Computed values

Q: What does optB86b-vdW give for palladium replacing silicon (PdSi) in Hf$_{2}$Si (I4/mcm, #140) (substitution level 1/8)?
A: The DOS near E$_{F}$ (about ±0.4 eV) is 0.648 states/eV per atom.

Task: estimate the DFT-PBEsol result for the (0001) surface of Pd$_{3}$S$_{2}$ (R32, #155) (10.3 Å slab).
Answer: DOS near E$_{F}$ (about ±0.2 eV) 0.567 states/eV per atom

Q: What does SG4 give for the (110) surface of Y$_{2}$Cu$_{2}$Ga (Cmmm, #65) (11.6 Å slab)?
A: The calculated electronic band gap is 0.00 eV.

Task: estimate the hybrid DFT (HSE06) result for a neutral oxygen-site vacancy (VO) in a sheet of CaOCl (24-site supercell).
Answer: separation of the outermost nuclei along the surface normal 5.797 Å, mean outward displacement of first-shell atoms from the defect site -0.116 Å and displacement d$_{max}$ of the most displaced host atom 0.294 Å

Q: What does hybrid DFT (HSE06) give for Sc$_{3}$CuAl$_{2}$ (P4/mmm, #123)?
A: The bulk modulus B is 84 GPa.

Task: estimate the hybrid DFT (HSE06) result for lutetium replacing lanthanum (LuLa) in La$_{2}$Zn$_{3}$Al$_{6}$ (P31m, #157) (substitution level 1/6).
Answer: substitution energy E$_{sub}$ 0.85 eV

Q: What does optB86b-vdW give for antimony replacing mercury (SbHg) in ordered Cd$_{0.5}$Hg$_{0.5}$Te (P3m1, #156) (substitution level 1/9) (remark: doubtful: it includes the strain energy of another functional's geometry)?
A: The substitution energy E$_{sub}$ is 1.30 eV.

Task: estimate the DFT (r2SCAN) result for W substituting for Ti in Ti2Pt9In (P4/mmm) (1 in 4).
Answer: DOS near E$_{F}$ (about ±0.4 eV) 0.483 states/eV per atom

Task: estimate the DFT (r2SCAN) result for a neutral zirconium-site vacancy (VZr) (site 2 of 2) in Zr$_{6}$C$_{3}$O$_{2}$ (C2/m, #12) (33-site supercell).
Answer: mean outward displacement of first-shell atoms from the defect site 0.101 Å and displacement d$_{max}$ of the most displaced host atom 0.141 Å

Q: What does DFT-PBEsol give for a neutral copper-site vacancy (VCu) in Cs$_{4}$AuCuAs$_{2}$ (C2/m, #12) (32-site supercell) (remark: doubtful)?
A: The net magnetic moment of the simulation cell (spin only) is 0.193 μB and the largest local spin magnetic moment μ$_{spin}$ is 0.032 μB.

Q: What does r2SCAN+D3(BJ) give for the (110) surface of Al$_{2}$CS (I-42d, #122) (5.3 Å slab)?
A: The electron affinity (EA) is 4.00 eV.

Task: estimate the r2SCAN+D3(BJ) result for Mg$_{4}$TeSeCl$_{4}$ (C2/m, #12).
Answer: formation energy -1.75 eV atom⁻¹

Task: estimate the vdW-DF result for the (10-11) surface of Ba4Zn2In (R-3m) (4.9 Å film) (remark: doubtful: it includes the strain energy of another functional's geometry).
Answer: surface formation energy 0.61 J m-2

Q: What does vdW-DF3-opt2 give for a neutral antimony-site vacancy (VSb) (site 2 of 5) in Ga$_{6}$PSb$_{5}$ (Pm, #6) (24-atom supercell, referenced to the pure elements) (remark: doubtful: it includes the strain energy of another functional's geometry)?
A: The formation energy E$_{f}$ is 2.23 eV.

Q: What does hybrid DFT (HSE06) give for tin replacing lead (SnPb) (site 2 of 2) in PbTiO$_{3}$ (C2/c, #15) (substitution level 1/8)?
A: The calculated width of the largest electronic gap close to E$_{F}$ is 3.511 eV and the calculated highest occupied to lowest unoccupied eigenvalue gap is 3.511 eV.

Q: What does hybrid DFT (HSE06) give for BaSrPbS4 (P21/m)?
A: The strong-absorption onset (α = 10 μm⁻¹) is 2.888 eV, the reflectance (589 nm) is 19.16 %, the n(589 nm) is 2.557, the extinction coefficient at 589 nm is 0.003, the n(193 nm) is 2.259 and the extinction coefficient at 193 nm is 1.460.